## tetragonal PbLaScO$_{4}$ (lead lanthanum scandium oxide) (I4mm), uniaxially strained by +1.5% along [001]
DFT-PBEsol results
harmonic average of the effective mass of holes over crystal directions: 0.811 m0
elastic strain energy: 0.423 meV/atom
uniaxial stress σ (positive in tension): 0.662 GPa

## tetragonal Pb$_{3}$STe$_{2}$ (I4/mmm), under biaxial strain of +0.8% in the (001) plane
DFT-PBE results
harmonic average of the effective mass of holes over crystal directions: 0.165 m0
elastic strain energy: 1.366 meV/atom
half-trace of the in-plane stress tensor (compression negative): 0.842 GPa

## Ba2SrSn3O9 (Cmmm)
DFT-PBE results
remark: doubtful
harmonic average of the effective mass of holes over crystal directions: 1.035 m0

## rutile TiO$_{2}$, under biaxial strain of -1.5% in the (001) plane
DFT-PBEsol results
harmonic average of the effective mass of holes over crystal directions: 2.112 m0
elastic strain energy: 5.516 meV/atom
half-trace of the in-plane stress tensor (compression negative): -5.814 GPa
experiment: unstrained TiO2 (anatase, I41/amd): hole mass 0.8 m_e (298 K)

## monoclinic SrC$_{2}$N$_{2}$Se$_{2}$ (C2/c), -3.6% strain along the [001] axis, no transverse cell relaxation
PBE+D3(BJ) results
remark: doubtful
harmonic average of the effective mass of holes over crystal directions: 2.086 m0

## tetragonal Na$_{2}$SnPbI$_{6}$ (sodium tin lead iodide) (P4/mmm)
DFT-PBEsol results
harmonic average of the effective mass of holes over crystal directions: 0.052 m0

## monoclinic WSSe (Cm), under biaxial strain of +0.8% in the (100) plane
PBE+D3(BJ) results
harmonic average of the effective mass of holes over crystal directions: 0.705 m0
elastic strain energy: 1.842 meV/atom
half-trace of the in-plane stress tensor (compression negative): 2.052 GPa

## triclinic ordered Se$_{1.5}$S$_{5.5}$As (P-1), uniaxially strained by +1.6% along [001]
PBE+D3(BJ) results
remark: doubtful
harmonic average of the effective mass of holes over crystal directions: 1.413 m0